DFT results

Formula & System & Functional & Remark & Potential energy referenced to the undisturbed surface and a distant projectile [eV] \\
\hline
free sheet of graphene & one impact of a neutral 35 eV Ar atom, incident along the normal, on a line that passes 1.10 Å from C at the top and 1.11 Å from C at the top, slab at 0 K, at the moment of the greatest force on the projectile & DFT (r2SCAN) & not checked against measurements; one trajectory, not a mean & 17.83 \\
bare Pt(111) surface & one impact of a neutral 6.8 eV Xe atom, incidence angle 45° from the surface normal, impact parameters 0.70 and 1.57 Å to two top-layer Pt atoms, slab at 0 K, at peak force on the projectile & r2SCAN+rVV10 on r2SCAN geometries & not checked against measurements; one trajectory, not a mean & 3.05 \\
bare W(100) & one impact of a neutral 25 eV He atom, incident along the normal, on a line that passes 1.18 Å from W at the top and 1.37 Å from W 1.5 Å below the top, slab at 0 K, at the moment of the greatest force on the projectile & RPBE on r2SCAN geometries & not checked against measurements; one trajectory, not a mean & 20.64 \\
monolayer of MoS2 & one impact of a neutral 50 eV Ar atom, incident along the normal, aimed at a point 0.1 Å from the highest atom, which is S, on a line that passes 0.10 Å from S at the top and 1.73 Å from Mo 1.6 Å below the top, slab at 0 K, at the moment of the greatest force on the projectile & RPBE on r2SCAN geometries & not checked against measurements; one trajectory, not a mean & 24.02 \\
clean monoclinic HfO₂(1̄11) surface & one impact of a neutral 25 eV Cl atom, incident along the normal, on a line that passes 0.80 Å from O 1.2 Å below the top and 1.59 Å from Hf 1.2 Å below the top, slab at 0 K, at the moment of the greatest force on the projectile & PBEsol on r2SCAN geometries & not checked against measurements; one trajectory, not a mean & 11.60 \\
F-passivated 2×1 Si(100) surface with each dimer atom capped by a single F & one impact of a neutral 15 eV Ar atom, incident along the normal, aimed at a point 0.1 Å from the highest atom, which is F, on a line that passes 0.11 Å from F 1.5 Å above the top and 0.60 Å from Si at the top, slab at 0 K, at the moment of the greatest force on the projectile & PBEsol on r2SCAN geometries & not checked against measurements; one trajectory, not a mean & 6.25 \\
bare Cu(111) surface & one impact of a neutral 25 eV Ne atom, arriving at 90° to the surface plane, directed at a point 0.1 Å from the highest copper atom, line of approach 0.10 Å from top Cu and 1.36 Å from Cu 2.1 Å down from the top, target at 0 K, as the force on the impinging particle reaches its maximum & PBEsol on r2SCAN geometries & not checked against measurements; the pseudopotentials make the closest collision's repulsion too low; one trajectory, not a mean & 18.68 \\
Cl/Si₀.₅Ge₀.₅(100)-(2×1) at a coverage of 1 Cl per dimer atom & one impact of a neutral 25 eV Ar atom, incident along the normal, aimed at a point 0.1 Å from the middle of the widest gap between the top atoms, on a line that passes 1.85 Å from Ge 1.2 Å below the top and 0.23 Å from Ge 2.5 Å below the top, slab at 0 K, at the moment of the greatest force on the projectile & DFT (r2SCAN) & not checked against measurements; one trajectory, not a mean & 17.70 \\
bare Ru(0001) surface & one impact of a neutral 5 eV H atom, arriving at 90° to the surface plane, directed at a point 0.1 Å from the highest ruthenium atom, line of approach 0.10 Å from top Ru and 1.48 Å from Ru 2.0 Å down from the top, target at 0 K, as the force on the impinging particle reaches its maximum & PBEsol on r2SCAN geometries & not checked against measurements; one trajectory, not a mean; leaves out the loss to the electrons, which may be larger & 4.92 \\
free monolayer of h-BN & one impact of a neutral 75 eV Ar atom, incident along the normal, aimed at a point 0.1 Å from the highest B atom, on a line that passes 0.10 Å from B at the top and 1.38 Å from N at the top, slab at 0 K, at the moment of the greatest force on the projectile & DFT (r2SCAN) & not checked against measurements; one trajectory, not a mean & 30.11 \\
rearranged form of amorphous Si3N4 with F and NH & one impact of a neutral 50 eV Ar atom, incident along the normal, on a line that passes 1.77 Å from H 0.7 Å above the top and 1.30 Å from N at the top, slab at 0 K, at the moment of the greatest force on the projectile & PBEsol on r2SCAN geometries & not checked against measurements; one trajectory, not a mean; a learned potential made the glass & 21.07 \\
rearranged form of amorphous SiO2 with F & one impact of a neutral 25 eV Cl atom, incident along the normal, on a line that passes 0.56 Å from F 1.4 Å below the top and 0.92 Å from Si 2.3 Å below the top, slab at 0 K, at the moment of the greatest force on the projectile & PBEsol on r2SCAN geometries & not checked against measurements; one trajectory, not a mean; a learned potential made the glass & 7.92 \\
bare Mo(110) & one impact of a neutral 5 eV H atom, incident along the normal, aimed at a point 0.1 Å from the highest Mo atom, on a line that passes 0.10 Å from Mo at the top and 1.47 Å from Mo 2.1 Å below the top, slab at 0 K, at the moment of the greatest force on the projectile & RPBE on r2SCAN geometries & not checked against measurements; one trajectory, not a mean; leaves out the loss to the electrons, which may be larger & 5.16 \\